Relaxed structures from a DFT study of the reaction PH3(g) → PH2* + H* (dissociative adsorption) at neighbouring atoms of two dimers in one row (bare Si and bare Si) on clean Si(001)-2×1

They can include metastable forms and reference structures, such as a clean host or a free molecule. Learned potentials proposed many of the starting structures, and made any amorphous part.

A slab (H35PSi112), relaxed in r2SCAN+rVV10 with the first 64 atoms held:
148
Lattice="15.3748 0 0 0 15.3748 0 0 0 25" pbc="T T F"
H 1.922 0.789 6
H 5.766 0.789 6
H 9.609 0.789 6
H 13.453 0.789 6
H 1.922 3.055 6
H 5.766 3.055 6
H 9.609 3.055 6
H 13.453 3.055 6
H 1.922 4.633 6
H 5.766 4.633 6
H 9.609 4.633 6
H 13.453 4.633 6
H 1.922 6.899 6
H 5.766 6.899 6
H 9.609 6.899 6
H 13.453 6.899 6
H 1.922 8.476 6
H 5.766 8.476 6
H 9.609 8.476 6
H 13.453 8.476 6
H 1.922 10.742 6
H 5.766 10.742 6
H 9.609 10.742 6
H 13.453 10.742 6
H 1.922 12.32 6
H 5.766 12.32 6
H 9.609 12.32 6
H 13.453 12.32 6
H 1.922 14.586 6
H 5.766 14.586 6
H 9.609 14.586 6
H 13.453 14.586 6
Si 1.922 1.922 6.968
Si 5.766 1.922 6.968
Si 9.609 1.922 6.968
Si 13.453 1.922 6.968
Si 1.922 5.766 6.968
Si 5.766 5.766 6.968
Si 9.609 5.766 6.968
Si 13.453 5.766 6.968
Si 1.922 9.609 6.968
Si 5.766 9.609 6.968
Si 9.609 9.609 6.968
Si 13.453 9.609 6.968
Si 1.922 13.453 6.968
Si 5.766 13.453 6.968
Si 9.609 13.453 6.968
Si 13.453 13.453 6.968
Si 0 1.922 8.327
Si 3.844 1.922 8.327
Si 7.687 1.922 8.327
Si 11.531 1.922 8.327
Si 0 5.766 8.327
Si 3.844 5.766 8.327
Si 7.687 5.766 8.327
Si 11.531 5.766 8.327
Si 0 9.609 8.327
Si 3.844 9.609 8.327
Si 7.687 9.609 8.327
Si 11.531 9.609 8.327
Si 0 13.453 8.327
Si 3.844 13.453 8.327
Si 7.687 13.453 8.327
Si 11.531 13.453 8.327
Si 3.879 0 9.694
Si 7.65 0 9.693
Si 11.571 0 9.677
Si 15.328 0 9.675
Si 3.891 3.843 9.674
Si 7.65 3.844 9.676
Si 11.57 3.841 9.692
Si 15.337 3.844 9.694
Si 3.878 7.687 9.692
Si 7.652 7.687 9.692
Si 11.575 7.687 9.672
Si 15.328 7.687 9.674
Si 3.891 11.531 9.674
Si 7.65 11.531 9.676
Si 11.57 11.533 9.692
Si 15.338 11.531 9.694
Si 1.903 0 10.941
Si 9.621 0 10.946
Si 1.941 3.842 10.938
Si 9.601 3.843 10.944
Si 1.902 7.687 10.939
Si 9.627 7.687 10.938
Si 1.941 11.533 10.938
Si 9.601 11.531 10.944
Si 13.45 0 11.128
Si 5.769 3.844 11.125
Si 13.45 7.687 11.126
Si 5.769 11.531 11.124
Si 5.765 0 11.158
Si 13.452 3.845 11.159
Si 5.763 7.688 11.153
Si 13.452 11.53 11.159
Si 1.92 1.923 12.269
Si 9.606 1.921 12.273
Si 1.917 5.764 12.264
Si 9.611 5.763 12.26
Si 1.916 9.611 12.265
Si 9.611 9.611 12.26
Si 1.92 13.452 12.269
Si 9.607 13.453 12.272
Si 5.765 1.936 12.55
Si 5.768 5.753 12.546
Si 5.768 9.622 12.546
Si 5.766 13.439 12.55
Si 13.448 1.909 12.552
Si 13.439 5.78 12.551
Si 13.439 9.595 12.551
Si 13.447 13.466 12.552
Si 0.103 1.808 13.803
Si 11.42 1.813 13.807
Si 3.738 2.037 13.802
Si 7.789 2.036 13.807
Si 3.739 5.652 13.797
Si 7.815 5.668 13.762
Si 0.098 5.874 13.797
Si 11.412 5.895 13.809
Si 0.097 9.499 13.799
Si 11.413 9.481 13.809
Si 3.739 9.726 13.798
Si 7.814 9.706 13.762
Si 3.738 13.341 13.801
Si 7.789 13.338 13.807
Si 0.103 13.565 13.802
Si 11.42 13.563 13.807
Si 2.864 0.001 14.533
Si 8.662 0 14.539
Si 0.976 3.843 14.534
Si 10.55 3.856 14.521
Si 2.858 7.689 14.518
Si 0.976 11.531 14.534
Si 10.549 11.52 14.521
Si 8.548 7.687 14.747
Si 8.327 3.862 15.236
Si 0.641 7.686 15.249
Si 8.326 11.511 15.236
Si 0.642 -0.001 15.26
Si 10.884 0.001 15.26
Si 3.202 3.847 15.262
Si 10.904 7.688 15.317
Si 3.202 11.531 15.262
P 7.585 7.687 16.826
H 6.176 7.687 16.873
H 7.902 6.588 17.644
H 7.904 8.785 17.645
